First-principles data

Task: estimate the r²SCAN+U result for ZnVF5 [P21/c, monoclinic].
Answer: average spin moment m_s per V site including the moments it induces 2 μ_B

Task: estimate the r²SCAN result for Ti6PdZn [Pm-3, cubic] (remark: With all its spins parallel, the crystal lies 6.2 meV per spin above this order in r2SCAN, which is far more than in the model. So its spins don't follow the model, and none of these values can be relied on).
Answer: average spin moment m_s per Ti site including the moments it induces 0.57 μ_B

Task: estimate the r²SCAN result for BaFeIrP2 [I-4m2, tetragonal] (remark: With all its spins parallel, the crystal lies 26 meV per spin above this order in r2SCAN, which is far less than in the model. So its spins don't follow the model, and none of these values can be relied on).
Answer: average spin moment m_s per Fe site including the moments it induces 2.01 μ_B

Task: estimate the r²SCAN result for Pd2RuO6 [P42/mnm].
Answer: average spin moment m_s per Ru site including the moments it induces 1.92 μ_B